Computed values

r2SCAN run on In-substituted cubic ZnS (F-43m) ([In] = 4.0×10²⁰ cm⁻³, 1.56% of Zn sites), non-SOC calculation, ordered array of neutral impurities, host at its undoped r2SCAN lattice constants (remark: not checked against measurements; its carriers are neither clearly free nor bound) finished: doping-induced valence band edge shift (aligned at the host cores) = 0.001 eV, valence-band-edge spectral weight after doping = 99 %, In character at the top of the valence band = 0.2 %, VBM spin splitting (minority − majority) = 0.007 eV
r2SCAN run on interstitial O in non-crystalline In-Zn oxide of metal ratio In:Zn = 1:3, site whose q = 0 relaxed structure is a peroxide, cation distances 1.98 Å (Zn) and 2.00 Å (Zn) for one O, 1.99 Å (Zn) and 2.14 Å (In) for the other (remark: a learned potential made the glass; not checked against measurements, and a related check on crystals missed; a single hole may be bound too weakly; one site in one model; includes a lasting rearrangement of the glass) finished: effective two-electron correlation energy (U_eff) = -0.45 eV
r²SCAN ΔSCF on HSE06+D3(BJ) geometries run on monolayer MoS2 capped with amorphous Al2O3, S atom (bonded to 3 Mo at 2.39 Å; 3.1 Å from the defect's centre; 1.5 Å into the monolayer MoS2 from the interface) at an O dangling bond (backed by two Al) (charge -1; 1.1 Å into the amorphous Al2O3 from the interface) in a stack (remark: atoms' shifts narrowly missed their lab check; one small model of the interface; includes a wider rearrangement of the stack) finished: sulfur 2p binding-energy shift relative to the mean line inside defect-free monolayer MoS2 = -0.29 eV
PW6B95-D3(BJ)//ωB97X-D3(BJ) run on association complex formed by NiHCl and SiH4 in the gas phase before they exchange ligands to yield NiH2 and SiH3Cl, triplet state (remark: not checked against measurements) finished: relative enthalpy at 298 K (vs. separated reactants) = -33.1 kJ/mol
PBEsol run on Si(001)-2×1 surface without adsorbates, band of the bend of SiH bonded to two Si and Sn (the lower in wavenumber of 2 such; one mode per cell) at the reacting site after the step SiH4(g) → SiH3* + H* (at the two atoms of one dimer (bare Si and bare Sn)), computational cell 2.4 nm² in area (remark: not checked against measurements; the product may have lower forms) finished: infrared intensity I⊥ (per cell, field perpendicular to the surface plane) = 0.2 km/mol
rev-vdW-DF2 run on single fluorine adatom supported on monolayer PtS2 in the 1T phase (remark: the same calculation in r2SCAN+rVV10 missed its lab check on barriers) finished: lowest hopping diffusion barrier = 0.504 eV
r²SCAN-D4//ωB97X-D3(BJ) run on gas-phase dissociative electron attachment e⁻ + MoCl5(OSiMe3) → MoCl4(OSiMe3)⁻ + Cl (remark: not checked against measurements) finished: minimum energy thermochemically required for the reaction at 0 K = -1.51 eV
HSE06 run on O vacancy with added H near the interface of SiO2 on the polar faces of 4H-SiC, 5.0 Å into a-SiO2 from interface 1, SiO2/4H-SiC(0001) (Si face) (remark: one site in one model; the passivant doesn't stay bonded at the defect; its depth differs with its charge) finished: total spin magnetisation in charge state +2 = 1 Bohr magnetons, nearest-neighbour distance of the H atom (H–O), q = +2 = 1.000 Å, IAO charge on the hydrogen atom (q = +2) = 0.43 e, Hirshfeld spin population of the most spin-polarized atom, Si, charge state +2 = 0.65 Bohr magnetons
PBEsol ΔSCF on HSE06 geometries run on amorphous Al2O3 on an amorphous InGaZnO4 substrate, Zn atom (bonded to 4 O at 1.95 to 2.17 Å and 1 F at 2.11 Å; bonded to the added F; 4.0 Å into the amorphous InGaZnO4 from the interface) at Sn on Ga's site with added F (charge 0; 2.8 Å into the amorphous InGaZnO4 from the interface) in a stack (remark: atoms' shifts narrowly missed their lab check; one small model of the interface; includes a wider rearrangement of the stack) finished: Zn 2p binding energy shift relative to the average inside the defect-free amorphous InGaZnO4 = -0.31 eV, initial-state term of the Zn 2p XPS chemical shift, measured from the mean peak position within the amorphous InGaZnO4 layer of the model without the defect = -0.49 eV, Zn 2p binding energy shift arising from final-state effects, relative to the average line inside the amorphous InGaZnO4 in the absence of the defect = 0.18 eV
r2SCAN run on a-In-Ga-O (cation ratio In:Ga = 1:5), Ga atom (bonded to 4 O; 3.91 Å from the defect) at interstitial H (charge -1; as H on metal; nearest metals Ga at 1.5 Å, Ga at 2.3 Å, Ga at 2.9 Å, Ga at 3.3 Å and In at 3.4 Å) (remark: not checked against measurements; a learned potential made the glass; usually not the lowest form at this charge; without the cell's charged background, about 0.2 eV higher per unit of positive charge; with the core hole its sign may differ) finished: initial-state ΔBE(Ga 1s) vs. the Ga mean in the defect-free film = -0.15 eV, initial-state Ga 1s core-level binding energy shift relative to the same atom in the defect-free structure = 0.00 eV
PBEsol on HSE06 geometries run on wurtzite AlN [P63mc], C on N's site next to Mg on Al's site, charge 0, spin 1, about Cs symmetry, nucleus: Mg with 3 N at 1.99 Å and 1 C at 2.24 Å, part of the defect, 2.24 Å from the atom with the most spin (remark: the ground state is unsure; the isotropic part lacks core polarization) finished: isotropic part of the ²⁵Mg hyperfine tensor = -0.12 MHz, anisotropic ²⁵Mg hyperfine coupling constant b (A∥ = a + 2b) = -1.39 MHz
r²SCAN+rVV10 run on α-cristobalite SiO2(101) with a single-silanol density of 4.9 nm⁻², band of the antisymmetric C-H stretch of CH3 bonded to Si (6 modes per cell) at the reacting site before the step O-SiMe3* + SiH2(NEt2)2 → O-SiH2(NEt2)* + SiMe3(NEt2) (earlier: SiMe3(NMe2) binds at O-H and loses NMe2 as HNMe2), computational cell 1.6 nm² in area (remark: not checked against measurements) finished: infrared intensity I⊥ (per cell, field perpendicular to the surface plane) = 17 km/mol
optB88-vdW//rev-vdW-DF2 run on the reaction (CH3)2NNH2* → CH3N(CH2)NH2* + H* on Co(0001) (remark: the same calculation in rev-vdW-DF2 missed its lab check) finished: activation energy (Ea) relative to the adsorbed reactant state = 0.89 eV, energy of the activated complex relative to the reactant in the gas phase = -0.45 eV
harmonic transition-state theory on optB88-vdW//rev-vdW-DF2 run on the reaction Si2H6* → SiH3SiH2* + H* on Co/Si-terminated CoSi(100) precovered with 2.6 acac per nm², 1.56 nm² cell, acac: acetylacetonate (remark: the same calculation in rev-vdW-DF2 missed its lab check on clean surfaces' barriers; the surface itself rearranges; the layer rearranges into a higher form than its reference, and a lower one may exist; it may split as it lands) finished: lg(k_fwd/s⁻¹) at 200 °C = 10.2, lg(k_fwd/s⁻¹) at 300 °C = 10.7, lg(k_fwd/s⁻¹) at 400 °C = 11.1
r2SCAN run on gallium nitride [P63mc], Ca substituting for Ga at a mixed (a+c) threading dislocation, 1/3⟨11-23⟩(1-100) slip system, dislocation line along [0001], lowest-energy core configuration found, 1 defect per 10.4 Å of dislocation length (remark: this method missed its lab check in Si; may not be converged with the cell's size; the clean core glided as it trapped holes) finished: dislocation binding energy for a Fermi level 0.5 eV above the valence band maximum, positive if attractive = 2.91 eV, dislocation binding energy for a Fermi level 1.99 eV above the valence band maximum, positive if attractive = 2.50 eV
HISS run on rutile titanium dioxide, Tc-for-Ti substitution, spin-polarized, total moment 0 μB at charge state +3 and 1 μB at charge state +2 (remark: depends on the cell's size; the host also self-traps holes; such barriers missed their lab check, and real ones can be far lower) finished: classical activation energy for hole capture at charge +2, from the CC diagram = 0.00 eV, Marcus activation energy for hole capture by the defect in charge state +2 = 0.00 eV
r2SCAN run on diffusion of the interstitial O along the (103)[010] symmetric tilt grain boundary in C11b MoSi2 (remark: not checked against measurements) finished: segregation energy of the defect from the MoSi2 lattice interior (negative = trapped at the boundary) = -1.27 eV
RPBE run on Ti adatom on Al(110) (remark: the same calculation in r2SCAN+rVV10 missed its lab check on metal adatoms; the adatom is metastable, as it's lower once it enters or rearranges the surface) finished: adsorption energy relative to the free atom (negative = bound) = -4.129 eV
collision theory for hard spheres 5 Å across run on gas-phase oxidative addition Rh(MeCp) + PH3 → RhH(MeCp)(PH2) (remark: not checked against measurements; no saddle was found, and the real rate may be far lower; needs a change of spin, so may be far slower; may be far slower at low pressure) finished: upper bound on log10(k∞/cm³ molecule⁻¹ s⁻¹) on the singlet surface at 100 °C = -9.4, upper bound on log10(k∞/cm³ molecule⁻¹ s⁻¹) on the singlet surface at 200 °C = -9.3, upper bound on log10(k∞/cm³ molecule⁻¹ s⁻¹) on the singlet surface at 300 °C = -9.3, upper bound on log10(k∞/cm³ molecule⁻¹ s⁻¹) on the singlet surface at 400 °C = -9.3
rev-vdW-DF2 run on solid V(NMe2)4, molecular crystal, space group P-1, 4 formula units per primitive cell (remark: this method missed its lab check on differences between like compounds; melting and decomposition are ignored; this method overstates metal-organics' vapor pressures, on average over tenfold; this functional's sublimation energies depend on the pseudopotentials) finished: base-10 logarithm of the vapor pressure in Pa at -25 °C = -1.2, base-10 logarithm of the vapor pressure in Pa at 25 °C = 1.7, base-10 logarithm of the vapor pressure in Pa at 75 °C = 3.8
HSE06 run on InAl3P4 [P-43m], Bi on In's site, an ordered alloy (remark: spin-orbit coupling matters here, and is left out; the host's gap may be too narrow) finished: (+2/+1) defect level above the top of the valence band = 0.72 eV, (+2/+1) defect level below the bottom of the conduction band = 1.68 eV, (+1/0) defect level above the top of the valence band = 1.25 eV, (+1/0) defect level below the bottom of the conduction band = 1.15 eV
RPBE//rev-vdW-DF2 run on AlI3* → AlI2* + I* over Al-terminated Al3Ti(110) in the presence of 3.6 N(CH3)2 per nm², slab area 1.4 × 10⁻¹⁴ cm² per cell (remark: the barrier may be too high, as the path starts above the reactants' lowest state; the saddle has no imaginary mode on a rigid slab; the layer rearranges into a higher form than its reference, and a lower one may exist) finished: energy of the activated complex relative to the reactant in the gas phase = 1.73 eV, ΔETS relative to the clean surface (gas-phase reference for both) = 3.08 eV
HSE06 run on extra O atom at an interstitial site near the amorphous Al2O3/amorphous InGa3Zn2O8 interface, 0.2 Å from interface 1 in a-InGa3Zn2O8, bonded to 1 O for q = +2 and to 2 Ga + 2 Zn for q = -2 (remark: one site in one model; this method missed its lab check) finished: isotropic part of the 17O hyperfine tensor at the atom with the largest spin, charge state +2 = -42.9 MHz
r²SCAN molecular dynamics run on hydroxylated monoclinic HfO2(001), with 7.6 bridging OH per nm², then modified (OH replaced by Br: 5.7 per nm²), recoil ejection of HfBr from the surface, HfBr (bridging ligands included) given a 15.82 eV kick normal to and out of the surface, 4 Hf-O, 1 Hf-Br and 1 Br-Hf bonds to the surface, Hf lying 2.67 Å below the top atom, 1.06 nm² lateral cell, 0 K, one MD run, desorbing fragment = kicked atoms with retained ligands, minus any that broke loose (remark: may be off, as the trajectory didn't conserve energy well) finished: elevation gain of the departing fragment at 167.8 fs = 3.51 Å, elevation gain of the departing fragment at 214.3 fs = 4.01 Å, elevation gain of the departing fragment at 274.3 fs = 4.51 Å, elevation gain of the departing fragment at 332.8 fs = 5.01 Å, elevation gain of the departing fragment at 424.3 fs = 5.51 Å, elevation gain of the departing fragment at 487.3 fs = 6.01 Å
PBEsol ΔSCF on r²SCAN+rVV10 geometries run on Ru(0001) surface with a 1/4 ML p(2×2) oxygen adlayer in hcp hollow sites, Cl atom (bonded to Al, and to Ru of the surface; one of 2 alike) of intact adsorbed AlMeCl2, 0.99 nm⁻² coverage (remark: not checked against measurements) finished: core-level Cl 2p3/2 binding-energy shift (relative to Cl bonded to Al in gaseous AlMeCl2, after adding the adsorbate-free surface's work function) = -1.77 eV
r²SCAN+rVV10 with HSE06 band edges run on Ge4Se3S [P-1], Cd on Ge's site, an ordered alloy, on the 2i site with 1 S + 2 Se neighbours at a mean 2.53 Å, with chemical potentials relative to the elements of 0 eV for Cd and 0 eV for Ge (remark: not checked against measurements) finished: formation energy at the VBM for charge state 0 = -0.44 eV, ΔHf (EF = E_VBM + Eg/2) = -0.44 eV
B3LYP-D4/C-PCM run on fourth intermediate in the aqueous cleavage of the Si-N bond of Si(NH2)F2-N(SiH3)2 (a cluster model of silicon nitride) by HO2⁻ (keeping its O-O bond), 3 further explicit waters, etchant at 1 mol/L, associative path; at this point: adduct finished: length of the Si–N bond to the leaving group = 1.824 Å
PBEsol on r²SCAN geometries run on titanium diboride [P6/mmm], vacancy-mediated migration of In, replacing titanium, with a titanium-site vacancy as its partner (remark: not checked against measurements; activation energies built on it missed their lab check) finished: Em in the (001) plane = 5.79 eV, Em (3D), upper bound = 8.86 eV, peak energy of the highest impurity–vacancy exchange step, measured from the most strongly bound impurity–vacancy pair = 1.29 eV
HSE06 run on extra H atom at an interstitial site near the amorphous La2O3/amorphous HfO2 interface, 0.7 Å from interface 1 in a-La2O3, bonded to 1 O for q = +1 and to 1 Hf + 2 La for q = -1 (remark: one site in one model; a metastable level; not converged with the cell's size; this method missed its lab check) finished: 0/-1 CTL referenced to the VBM of amorphous La2O3 = 1.09 eV, trap level (0/-1) below EC of a-La2O3 = 3.64 eV, 0/-1 CTL referenced to the VBM of amorphous HfO2 = 1.77 eV, trap level (0/-1) below EC of a-HfO2 = 3.78 eV
r²SCAN on HSE06 geometries run on ZrSiO4 [I41/amd], F on O's site next to La on Zr's site, charge -1, spin 1/2, about Cs symmetry, nucleus: O with 1 Si at 1.60 Å and 2 Zr at 2.14 to 2.21 Å, 2.14 Å from the atom with the most spin (remark: this charge is never the stable one; the sign means little, as η is near 1) finished: nuclear quadrupole coupling constant of ¹⁷O = -2.57 MHz
PW6B95-D3(BJ)//ωB97X-D3(BJ) run on intermediate species in the gas-phase formation of Al(SiHClF)F2 from AlF3 and SiHCl via insertion, spin singlet, new bonds made and old ones not yet broken, off-path (remark: not checked against measurements) finished: relative enthalpy at 298 K (vs. separated reactants) = -111.8 kJ/mol
r²SCAN on r²SCAN+rVV10 geometries run on a-Ga2O3, reaction Ga-O + NH3 → Ga-NH2 + H-O of one molecule with one Ga-O bond, one site chosen for a low-lying TS, d(Ga–O) = 1.78 Å, ∠Ga–O–Ga = 140°, 4 O on the attacked Ga, 2 Ga on the leaving O (remark: barely checked against measurements; a learned potential made the glass; other bonds change too; probably about 0.2 eV too low, to judge by coupled cluster on molecules; the search is unsure in glasses with a metal; the attacked bond doesn't fully break) finished: saddle-point energy (isolated molecule + pristine glass taken as zero) = 0.55 eV, Ea (from the molecule's lowest state next to the bond) = 0.43 eV